Calculated properties

Formula	Space group	System	expt.	Functional	Calculated band gap [eV]
Al2PtRh2Ti2	P21/m	2/2 superlattice	-	r2SCAN	0.16
AgAu8CuIn2	Pmma	2/2 superlattice	-	HSE06	0.00
Ca2MoO8Se	P2/c	2/2 superlattice	-	HSEsol	4.95
GeO4Sn	I-4m2	-	-	HSE06	3.30
In2SeS	-	sheet	-	HSE06@PBE	2.45
AgLiP2	Cc	-	-	r2SCAN	0.28
NbZn2Tl	P4/mmm	-	-	HSE06	0.00
RaN2	C2/c	-	-	HSE06	0.00
AlHfInTi	P4mm	-	-	HSE06	0.00
GeSe2	P21/c	-	GeSe2 (amorphous): optical gap = 2.2 eV (optical absorption)	LDA	1.40
AgAuF2O4Sr4	C2/m	-	-	rev-vdW-DF2	2.38
HP3-S2Si	-	-	-	HSE06	4.30